Computed values

r²SCAN+SOC predicts that a Ga_In center in Ni9InSb2 (P4/mmm) (site fraction 1/4) has a density of states within about 0.4 eV of the Fermi energy of 0.651 states/eV per atom.
r2SCAN meta-GGA predicts that V3CrRh20 (Fmm2) has a density of states within about 0.4 eV of the Fermi energy of 1.103 states/eV per atom and a ΔH_mix relative to CrRh5 (P-62m) and VRh5 (P-62m) of -1.873 meV per atom.
r2SCAN meta-GGA gives a neutral Si-on-Mn antisite (site 3 of 3) in Mn4Fe2GeSi (P-4m2) (32-atom cell) a density of states within about 0.4 eV of the Fermi energy of 0.616 states/eV per atom, a spin polarisation of the electronic states near the Fermi level of -2.35 %, a net magnetic moment of the simulation cell (spin only) of 59.73 μ_B and a max. atomic spin moment ms of 3.301 μ_B.
GGA-PBEsol gives Cl substituting for S (3-fold site) in LaCr6S8 (R-3) (1 in 16) a density of states within about 0.4 eV of the Fermi energy of 0.436 states/eV per atom.